Within r2SCAN meta-GGA, the 12 O atoms (those within 4 Å of the defect) at an O vacancy holding one H (charge -1; as H on metal; the missing O was bonded to 1 In, 2 Ga and 1 Zn; nearest metals Zn at 1.8 Å, Ga at 2.2 Å, Ga at 2.4 Å, In at 2.5 Å and Ga at 2.9 Å) in amorphous InGaZnO₄ (remark: not checked against measurements; a learned potential made the glass; it may ionize in a larger cell; metals trap two of the electrons, and in HSE06 such forms are almost never as stable as charge +1; includes a lasting rearrangement of the glass; without the cell's charged background, about 0.2 eV higher per unit of positive charge) is found to have a site-averaged initial-state O 1s CLBE shift relative to the same sites without the defect of 0.06 eV. C in-diffusion at Ir(211) (stepped surface) (1.4 C nm⁻², initial state: lowest-energy site ≤ 2.15 Å deep, final state: lowest-energy site 2.15–4.3 Å deep) was studied in r2SCAN+rVV10 on rescaled rev-vdW-DF2 geometries, where its Ea (overall, without ZPE) equals 2.74 eV. Within DFT (PBEsol), an individual Bi atom on the (0001) surface of Ti (without surface reaction) (remark: the same calculation in r2SCAN+rVV10 missed its lab check; the program warned about an electronic state; the slab's magnetism may be an artefact) is found to have an energy required to remove the adatom from the surface to vacuum as a free atom of 4.48 eV. Within r2SCAN meta-GGA, magnesium- and hafnium-codoped wurtzite Al₀.₆₇Sc₀.₃₃N, with 4.17% and 4.17% of cation sites occupied, respectively (0 GPa, Al₂₈Sc₁₆Hf₂Mg₂N₄₈ quasirandom supercell, single configuration) (remark: not checked against measurements) is found to have an a of 3.299 Å and a lattice constant c of 5.017 Å. perovskite-type BaZrO₃ in which calcium replaces 4 of the barium atoms in 8 formula units (stress-free crystal modeled by one SQS with Pm symmetry, pseudocubic lattice constants a ≤ b ≤ c) was studied in DFT-LDA (remark: not checked against measurements; the perovskite cell's tilts and polarity may come from its cation order; includes local shifts around the defects), where its average a-axis polar displacement of zirconium atoms equals 0.038 Å, its average polar shift of Zr in the b direction equals 0.019 Å and its average c-axis polar displacement of zirconium atoms equals 0.000 Å. Within B2GP-PLYP-D3(BJ)//ωB97X-D3(BJ), the gas-phase dissociative ionization e⁻ + C5F10O → CF3C(O)C(CF3)2⁺ (as loosely held pieces) + F + 2 e⁻ (parent molecule: perfluoro(3-methyl-2-butanone)) (remark: this method's mean absolute error is over its lab check's limit) is found to have a thermochemical threshold at 0 K of 11.97 eV. The etch step (*Si)3SiF + HF(g) → (*Si)2SiF2 + *SiH (HF breaking the Si-Si back bond) on Si(111):H with one H per top Si (periodic surface cell, 1.15 nm² in area) was studied in r2SCAN+rVV10, where its r(Si-F) at the TS, bond formed equals 1.88 Å, its r(Si-H) at the TS, bond formed equals 1.79 Å, its fluorine-hydrogen distance in the transition-state geometry, for the bond that breaks equals 1.14 Å, its Si-Si distance at the transition state, a bond that the reaction breaks equals 2.75 Å and its ν_imag of the transition state (lower bound) equals 826 1/cm. Within scalar-relativistic ωB97M-V, an isolated pair of neutral Na and W atoms (lowest electronic state found, classical scattering by the repulsive part of the potential, by centre-of-mass energy) (remark: not checked against measurements) is found to have a cross section for momentum transfer at an energy of 100 eV of 3.64 Å², a cross section for momentum transfer at an energy of 300 eV of 2.11 Å², a cross section for momentum transfer at an energy of 1000 eV of 1.09 Å² and a cross section for momentum transfer at an energy of 3000 eV of 0.547 Å². the gas-phase dissociation MePO3H2⁺ → CH3P(O)OH⁺ + OH (parent molecule: methylphosphonic acid) was studied in ωB97M-V//ωB97X-D3(BJ) (remark: not checked against measurements), where its dissociation energy (T = 0 K) equals 2.46 eV. Within r2SCAN+rVV10//rev-vdW-DF2, MoF₅/t-MoSi₂(112) (Si-terminated) (remark: the same calculation in rev-vdW-DF2 missed its lab check on binding energies) is found to have an adsorption Gibbs free energy ΔG_ads(T, p) at T = 200 °C and p = 10 Pa, harmonic approximation of -1.98 eV, an adsorption Gibbs free energy ΔG_ads(T, p) at T = 300 °C and p = 10 Pa, harmonic approximation of -1.69 eV and an adsorption Gibbs free energy ΔG_ads(T, p) at T = 400 °C and p = 10 Pa, harmonic approximation of -1.40 eV. Within PBEsol on r2SCAN geometries, slip by 1/2[1-11] on (110) in Ta (Im-3m) (remark: not checked against measurements) is found to have an unstable stacking-fault energy, relaxed only along the normal of 763 mJ/m². Within HSE06 hybrid DFT, interstitial H near the interface of amorphous Al2O3 on β-Ga2O3(-201) (1.2 Å into the amorphous Al2O3 from interface 2, bonded to 1 O at charge +1, bonded to 1 Ga at charge -1) (remark: one site in one model; one charge is only metastable; this method missed its lab check; includes rebonding) is found to have a vertical level above valence band of β-Ga2O3 (charge 0 to +1) of 0.43 eV, an ionic relaxation energy in charge state +1 after a vertical transition from charge state 0 of 5.45 eV and a mass-weighted displacement ΔQ between charge states +1 and 0 of 4.2 amu^½ Å. Within DD-RSH-CAM, a Gd substitutional on Si in ordered Ge₀.₂₅Si₀.₇₅ (P4̄m2, tetragonal) (chemically ordered alloy, 2g lattice site, coordination shell of 2 Si and 2 Ge with mean radius 2.38 Å) (remark: this method missed its lab check) is found to have a most positive stable charge state of 1 e and a lowest stable net charge of -1 e. the elementary step CH₂NC(CH₃)NC* + O* → CHNC(CH₃)NC* + OH* on Rh(111) was studied in optB88-vdW//rev-vdW-DF2 (remark: the same calculation in rev-vdW-DF2 missed its lab check), where its activation energy Ea (reference: reactants adsorbed separately) equals 1.09 eV. amorphous In₂O₃ containing an H_i defect (q = -1, O–H group with O–In = 2.20, 2.21, 2.36 Å and H···O = 1.69 Å to the next O) was studied in r2SCAN meta-GGA (remark: a learned potential made the glass; this method's wavenumbers just missed their lab check), where its harmonic vibrational frequency of the O-H stretch equals 3232 1/cm, its d(O–H) equals 0.989 Å and its Bader atomic charge of H equals 0.58 e. The recoil ejection of N from the surface of bare β-Si3N4(10-10) (single trajectory, topmost N bonded to 2 Si atoms of the slab and given 10.2 eV of kinetic energy along the outward normal, 1.32 nm² supercell, T = 0 K) was studied in r2SCAN molecular dynamics, where its atomic-sphere magnetic moment of the N at t = 4.73 fs equals 0.00 μ_B, its atomic-sphere magnetic moment of the N at t = 10.7 fs equals 1.12 μ_B, its atomic-sphere magnetic moment of the N at t = 17.01 fs equals 1.39 μ_B, its atomic-sphere magnetic moment of the N at t = 25.98 fs equals 1.61 μ_B, its atomic-sphere magnetic moment of the N at t = 36.37 fs equals 1.73 μ_B and its atomic-sphere magnetic moment of the N at t = 48.01 fs equals 1.82 μ_B. the Mn_Ti–V_O defect complex at the 180° (100) domain wall in tetragonal PbTiO₃ (with a and b clamped to SrTiO3, charge 0, defect at (0.5, 0.5, 0.5) and (0.5, 0.5, 0) of the non-polar parent's cell, one defect per 65 Å² of wall) was studied in LDA on r2SCAN+rVV10 geometries (remark: not checked against measurements; the defect partly reverses its neighbours; the wall slides freely from some places; the wall is held partway through a step, so it depends on the defects' spacing), where its binding energy between defect and domain wall, Eb > 0 for attraction equals 0.132 eV. The reaction Si-CH3 + H2S → Si-SH + CH4 of one molecule with one Si-CH3 bond in OSG (SiCOH) with two methyl groups per three Si atoms (modeled as Si₂₇C₁₈O₄₅H₅₄) (a single typical 1.83 Å bond between the attacked Si (bound to 3 O, 1 C) and the leaving C (bound to 3 H, 1 Si, angles to the bond 109°, 110°, 113°)) was studied in transition-state theory on r2SCAN+rVV10 (remark: not checked against measurements; the glass is a bond-switching model; other bonds change too; no tunnelling or back reaction), where its log10 of the frequency factor in s⁻¹ at 25 °C, zero-point term included equals 12.2, its common logarithm of the rate constant in s⁻¹ at T = 400 °C, given a molecule neighboring the bond equals -7.8, its base-10 logarithm of the per-bond reaction rate in s⁻¹ under equilibrium with the gas phase (p = 1 bar, T = 400 °C) equals -11.8, its log10 of the frequency factor in s⁻¹ at 400 °C, zero-point term included equals 11.6, its common logarithm of the rate constant in s⁻¹ at T = 900 °C, given a molecule neighboring the bond equals 0.3 and its base-10 logarithm of the per-bond reaction rate in s⁻¹ under equilibrium with the gas phase (p = 1 bar, T = 900 °C) equals -4.6. Within TASK on r2SCAN+rVV10 geometries, 2H-WSe2 (P63/mmc) with As on 2.08% of the Se sites (6.7×10²⁰ cm⁻³) (bulk layered crystal, periodic array of neutral dopants, at the undoped r2SCAN+rVV10 lattice, no spin-orbit coupling) (remark: the same calculation in HSE06 missed its lab check; the sampled k-points may miss some valleys) is found to have a m*h,opt of the undoped host at matched carrier density with jellium compensation of 0.817 m_e and an unscreened free-carrier plasma energy of the dopant-free host under p-type jellium doping to the same carrier concentration of 1.06 eV. N on O's site in amorphous In-Ga-Zn oxide (In:Ga:Zn = 2:1:1) (at an O site originally bonded to Ga at 1.87 Å, In at 2.10 Å, In at 2.25 Å) was studied in r2SCAN meta-GGA (remark: a learned potential made the glass; not checked against measurements, and a related check on crystals missed; a single hole may be bound too weakly; one site in one model), where its effective U parameter (correlation energy) equals 0.07 eV. C on S's site in free-standing monolayer 2H-WS2 was studied in r2SCAN+rVV10 (remark: a lower bound, as the guest's own compounds aren't counted; not checked against measurements), where its E_form (neutral), W-rich, C from graphite equals 2.53 eV and its E_form (neutral), S-rich, C from graphite equals 3.81 eV. Within harmonic transition-state theory on rev-vdW-DF2, the reaction Al(CH3)Cl2* → Al(CH3)Cl* + Cl* on Mo(111) (remark: this method missed its lab check on barriers) is found to have a decadic logarithm of the forward rate coefficient in s⁻¹ at 200 °C of 9.5, a decadic logarithm of the forward rate coefficient in s⁻¹ at 300 °C of 10.0, a decadic logarithm of the forward rate coefficient in s⁻¹ at 400 °C of 10.3, a 300 °C reverse rate constant per site at unit coverages, log10(k/s⁻¹) of 8.3 and a log10 of the reaction probability per incident gas molecule at 300 °C of 0.0. a Si dangling bond (backed by two Si and one Ge) near the interface of nitrided SiO2 on Si0.75Ge0.25(110) strained to Si (1.0 Å into the Si0.75Ge0.25 from interface 2) was studied in HSE06 hybrid DFT (remark: one site in one model; this method failed its lab check on Si and SiC), where its vertical transition level relative to the valence band maximum of Si₀.₇₅Ge₀.₂₅, q = 0 → -1 equals 1.01 eV, its ionic relaxation energy in charge state -1 after a vertical transition from charge state 0 equals 0.37 eV, its vertical transition level relative to the valence band maximum of Si₀.₇₅Ge₀.₂₅, q = -1 → 0 equals 0.24 eV, its ionic relaxation energy in charge state 0 after a vertical transition from charge state -1 equals 0.41 eV and its mass-weighted displacement ΔQ between charge states 0 and -1 equals 3.0 amu^½ Å. Within PBEsol ΔSCF on HSE06 geometries, an Al atom (bonded to 6 O at 1.77 to 2.09 Å; 5.2 Å into the amorphous Al2O3 from the interface) in a stack of all-amorphous Al₂O₃-on-InGaZn₄O₇ stack (remark: atoms' shifts narrowly missed their lab check; one small model of the interface; the frozen core made Al's shifts 12% off in test molecules) is found to have a core-level shift (CLS) of Al 2p from its mean binding energy at interior sites of the amorphous Al₂O₃ of -0.18 eV, an Al 2p XPS shift (initial-state part, referenced to the average peak position inside the amorphous Al₂O₃ film) of -0.13 eV and a final-state part of the Al 2p CLS (vs. a-Al₂O₃ interior mean) of -0.05 eV. A Ga atom (bonded to 4 O; 3.76 Å from the defect) at interstitial H (charge -1; as a hydroxyl; nearest metals Ga at 2.4 Å, Zn at 2.7 Å, Ga at 2.8 Å, Zn at 2.8 Å and Zn at 3.0 Å) in amorphous mixed oxide of indium, gallium and zinc in the atomic proportions 3:1:1 was studied in r2SCAN meta-GGA (remark: such values missed their lab check; a learned potential made the glass; it may ionize in a larger cell; metals trap two of the electrons, and in HSE06 such forms are almost never as stable as charge +1; includes a lasting rearrangement of the glass), where its ⁷¹Ga quadrupole coupling C_Q (eQV_zz/h) equals 20.0 MHz and its EFG asymmetry parameter η equals 0.49. Within rev-vdW-DF2, the reaction SiCl2I2* → SiCl2I* + I* on Si-terminated MnP-type RhSi(011) (axes b < a < c) (remark: this method missed its lab check) is found to have a forward activation barrier from the adsorbed reactant of 0.13 eV and a transition-state energy relative to the gas-phase reactant of -0.76 eV. a single extra Al atom in B- and P-containing silicate glass (BPSG) with 3 B and 2 P per 14 Si (for q = 0, averaged over cells with only the lowest-energy site of each counted) was studied in r2SCAN meta-GGA (remark: the glass is a bond-switching model), where its QTAIM charge of Al equals 2.59 e and its total magnetisation equals 1 μ_B. SrTiO₃ perovskite (orthorhombic Imma film, (110) orientation, biaxial strain of -2%) was studied in DFT-LDA (remark: not checked against measurements), where its energy cost of straining the stress-free cell equals 48.6 meV per formula unit and its average biaxial stress (+ tensile, − compressive) equals -7.4 GPa. Within LAK on r2SCAN geometries, interstitial H (charge 0; with a neutral H atom or a hole on O) in amorphous mixed oxide of indium, gallium and zinc in the atomic proportions 5:1:6 (remark: not checked against measurements; a learned potential made the glass; such forms are almost never the stable ones; most sites ionize in HSE06) is found to have an rms width of the whole ESR spectrum from In, Ga and H hyperfine splittings (mean of 10 sites) of 15.0 mT, a minimum standard deviation of the full EPR spectrum due to In, Ga and H hyperfine coupling among 10 sites of 8.3 mT, a total In, Ga and H hyperfine broadening of the ESR signal (1σ), highest of 10 sites of 22.5 mT and a 1σ scatter over 10 sites in the square root of the second central moment of the full ESR spectrum from In, Ga and H hyperfine splittings of 4.4 mT. Al_Hf–V_O pair at the 180° (010) DW in polar o-phase HfO₂ (Pca2_1) (sign change of the tetragonal order parameter at a locally Pbca wall, polar sheets in register, charge +1 defect at (x, y, z) = (0, 0, 0) and (-0.25, -0.25, 0.25) of the nonpolar parent cell, 3-fold O site, one such defect every 53 Å² of wall, O crosses the metal plane during wall migration) was studied in HSE06 on r2SCAN+rVV10 geometries (remark: not checked against measurements), where its energy barrier for moving the defect-free domain wall over the same wall area equals 0.930 eV. The reaction Hf(NMe2)4 → C8H23HfN4* + H* (by C-H scission; Hf(NMe2)4 = tetrakis(dimethylamido)hafnium) at a full inhibitor layer of butylphosphonic acid (bound by BuPO3H2 → PC4H10O3* + ½ H2; 5.7 per nm²), less one molecule per cell, on Ru(0001) (clean surface) (1.57 nm² of surface per supercell) was studied in rev-vdW-DF2//r2SCAN+rVV10 (remark: not checked against measurements; from a constrained structure, not a true saddle; the reference layer relaxed to a lower form), where its apparent barrier (transition state vs. separated reactants) equals 4.12 eV, its activation energy Ea referenced to the adsorbed state equals 4.67 eV and its transition-state destabilization by the inhibitor (positive if raised), inhibited minus uninhibited surface at their respective best sites equals 6.96 eV. Al(CH3)2I adsorbed on Al-terminated Al3Ti(110) was studied in rev-vdW-DF2 (remark: this method missed its lab check on binding energies; an adsorbate has partly split; some starts fell apart, so it may be short-lived), where its adsorption Gibbs free energy ΔG_ads(T, p) at T = 200 °C and p = 10 Pa, harmonic approximation equals 0.05 eV, its adsorption Gibbs free energy ΔG_ads(T, p) at T = 300 °C and p = 10 Pa, harmonic approximation equals 0.33 eV and its adsorption Gibbs free energy ΔG_ads(T, p) at T = 400 °C and p = 10 Pa, harmonic approximation equals 0.60 eV.